{"compound": "hexagonal Ni3N", "method": "optB88-vdW//rev-vdW-DF2", "remark": "not checked against measurements", "Gibbs free energy of formation at 200 °C from solid Ni and N2 gas at 1 bar (harmonic approximation) [eV/atom]": 0.083, "Gibbs free energy of formation at 300 °C from solid Ni and N2 gas at 1 bar (harmonic approximation) [eV/atom]": 0.103, "Gibbs free energy of formation at 400 °C from solid Ni and N2 gas at 1 bar (harmonic approximation) [eV/atom]": 0.123}
{"compound": "pair of neutral Al and Cr atoms in vacuum", "system": "lowest electronic state found, head-on collision, by centre-of-mass energy", "method": "scalar-relativistic MP2", "remark": "not checked against measurements; less sure, as one determinant describes the pair poorly", "turning-point distance for a collision energy of 10 eV [Å]": 1.436, "turning-point distance for a collision energy of 30 eV [Å]": 1.168, "turning-point distance for a collision energy of 100 eV [Å]": 0.907}
{"compound": "methylated amorphous SiO2 (a model of SiOCH), with 2.8 Si-CH3 and 1.4 OH per nm²", "system": "H2 adsorbed on a full inhibitor layer of (diethylamino)trimethylsilane (bound by SiMe3(NEt2) + H* → SiC3H9* + C4H11N; 0.7 per nm²), 1.45 nm² cell", "method": "r2SCAN+rVV10", "remark": "one patch of a glass that a learned potential made; the slab may have a lower form", "Δμ_z of the cell on adsorption, with z along the outward normal and positive meaning positive end outward [e Å]": 0.00, "ZPE correction to E_ads [eV]": 0.05, "harmonic adsorption entropy at 250 °C and 1 bar [J/(mol K)]": -72}
{"compound": "gas-phase dissociative electron attachment e⁻ + Zr(NMe2)(OH)3 → Zr(OH)3 + NMe2⁻", "method": "PBE0-D3(BJ)//ωB97X-D3(BJ)", "remark": "not checked against measurements", "E_th (thermochemical, 0 K) [eV]": 3.15}
{"compound": "4H-SiC", "space_group": "P63mc", "system": "vacancy of Si next to interstitial H, 4H polytype, charge -1, spin 1, on the hexagonal site of Si, about C3v symmetry, nucleus: C with 4 Si at 1.88 to 1.90 Å, 2.97 Å from the atom with the most spin, mean of 3 alike", "method": "HSE06 hybrid DFT", "smallest-magnitude principal value of the ¹³C hyperfine tensor [MHz]": 3.26, "principal ¹³C hyperfine coupling constant of intermediate magnitude [MHz]": 3.37, "largest-magnitude principal value of the ¹³C hyperfine tensor [MHz]": 7.18, "core contribution to A_iso(¹³C) [MHz]": -1.21}
{"compound": "aqueous acid–base equilibrium [SnCl2(H2O)2] ⇌ [SnCl2(OH)]⁻ + H⁺ + H2O", "method": "r2SCAN-D4/SMD//B3LYP-D4 with no outer waters and a literature proton hydration energy", "remark": "the same calculation in ωB97M-V/SMD missed its lab check; the method's mean absolute error on like measurements is 4.0 log units", "acid ionization constant (pK_a) at 25 °C": 3.4}
{"compound": "8-formula-unit anatase TiO2 cell containing 2 Al_Ti and 1 oxygen vacancy (V_O)", "system": "lowest arrangement found, stress-free, space group P-1, the ideal anatase cell's axes a ≤ b", "method": "PBEsol on r2SCAN+rVV10 geometries", "remark": "not checked against measurements; the anatase cell is partly reconstructed; a lower form of the anatase cell exists", "average aluminum Born charge along a [e]": 3.39, "average Al Born charge Z* parallel to b [e]": 2.79, "average c-axis Born charge of aluminum [e]": 3.63, "average titanium Born charge along a [e]": 5.12, "average Ti Born charge Z* parallel to b [e]": 5.16, "average c-axis Born charge of titanium [e]": 4.95}
{"compound": "bare AlAs(110) surface", "system": "reaction PH3(g) → PH2* + H* (dissociative adsorption; PH2 goes to the Al atom and H to the As atom) at two bonded surface atoms (bare Al and bare As), 1.36 nm² cell", "method": "transition-state theory on r2SCAN+rVV10", "remark": "this method missed its lab check on barriers", "log10 of the number of barrier crossings per second per free site from the gas at 1 Torr, 400 °C": -0.4, "log10 of the number of barrier crossings per second per free site from the gas at 1 Torr, 550 °C": 0.2, "log10 of the number of barrier crossings per second per free site from the gas at 1 Torr, 700 °C": 0.7, "lg(k/s⁻¹), adsorbed state → TS, at 400 °C": 2.8, "lg(k/s⁻¹), adsorbed state → TS, at 550 °C": 4.6, "lg(k/s⁻¹), adsorbed state → TS, at 700 °C": 5.8}
{"compound": "gaseous Mo(NtBu)H2⁻", "system": "quartet, anion of: (tert-butylimido)dihydridomolybdenum", "method": "B2GP-PLYP-D3(BJ)//ωB97X-D3(BJ)", "change in electronic energy from quartet to doublet [eV]": 0.11}
{"compound": "diamond (C)", "system": "Gd_C center, charge -1, no free-carrier scattering, 1e20 defects/cm³", "method": "PBEsol (partly with r2SCAN force constants) + T-matrix and Boltzmann transport", "remark": "the same calculation in r2SCAN missed its lab check on dopants that give free carriers; from a small supercell, whose images affect the defect strongly", "phonon thermal conductivity degradation (T = 300 K) [%]": 85, "defect-induced thermal resistivity at 300 K [m K/kW]": 2.4}
{"compound": "the reaction cyclo[C(CC)CCHCCHCH]* + O* → cyclo[C(CC)CCCCHCH]* + OH* on Ru(10-11)", "method": "RPBE//rev-vdW-DF2", "remark": "not checked against measurements", "energy of reaction with all species adsorbed separately [eV]": 0.92}
{"compound": "a-GaZnO (Ga:Zn = 1:5)", "system": "Ga atom (bonded to 4 O; 3.84 Å from the defect) at an O vacancy (charge 0; the missing O was bonded to 1 Ga and 3 Zn; nearest metals Zn at 1.3 Å, Zn at 1.6 Å, Zn at 1.8 Å, Ga at 2.3 Å and Zn at 3.3 Å)", "method": "LAK on r2SCAN geometries", "remark": "such values missed their lab check; a learned potential made the glass; the sign means little, as η is near 1", "C_Q(⁷¹Ga) [MHz]": -4.4}
{"compound": "LaGeI", "space_group": "P-3m1", "system": "r2SCAN structure", "method": "LAK", "remark": "without dispersion, so weakly bound layers or chains may lie too far apart", "(ρ₀λ)_a, constant mean free path [×10⁻¹⁶ Ω m²]": 24.8, "(ρ₀λ)_c, constant mean free path [×10⁻¹⁶ Ω m²]": 2150, "resistivity scaling figure of merit ρλ (constant-λ approximation, from orientation-averaged σ) [×10⁻¹⁶ Ω m²]": 37.0}
{"compound": "pristine rutile TiO2(110)", "system": "surface Ti atom (bonded to 5 O, and to N of the adsorbate; 1.0 Å below the adsorbate-free surface's top heavy atom) beside the adsorbed product of the step Hf(NMe2)4 → Hf(NMe2)3* + NMe2*, coverage 0.87 per nm²", "method": "r2SCAN on r2SCAN+rVV10 geometries", "remark": "the product may have lower forms", "Ti Bader charge (ground state) [e]": 2.24}
{"compound": "ScPt2Si", "space_group": "Cmcm", "system": "r2SCAN structure, axes a < c < b", "method": "r2SCAN + SOC + Boltzmann transport with a constant mean free path", "remark": "the same calculation in r2SCAN missed its lab check; so anisotropic that a polycrystal's value can lie far from the mean", "Hall carrier concentration n_H at 295 K (from the magnitude of the mean R_H) [×10²² cm⁻³]": 13.6, "Hall mobility per nanometre of carrier mean free path (T = 295 K) [cm²/(V s)]": 0.199}
{"compound": "Cu", "system": "substitutional vanadium paired with a lattice vacancy, in the lowest form on its migration path", "method": "r2SCAN meta-GGA", "remark": "the same calculation in PBEsol missed its lab check", "relaxation volume [Å³]": -0.1}